Calculated properties

1. cubic Al16 Ni7 Ti6 (No. 225): r²SCAN E_f -0.6 eV per atom